diamond cubic Si, substitutional zinc dopant ($\mathrm{Zn_{Si}}$), charge 0, spin 1, about C3v symmetry, nucleus: Si with 4 Si at 2.33 to 2.36 Å, 3.95 Å from the atom with the most spin, mean of 3 alike by PBEsol on HSE06 geometries (remark: the ground state is unsure; sensitive to the k-mesh; the isotropic part lacks core polarization) -> isotropic HFCC of ²⁹Si 1.53 MHz, b(²⁹Si) (A∥ = a + 2b) -0.67 MHz